Calculated properties

## BaCuAg (Amm2)
rVV10 results
remark: doubtful: it includes the strain energy of another functional's geometry
energy of mixing from BaAg2 and BaCu2 in the P6/mmm structure: 14.41 meV/atom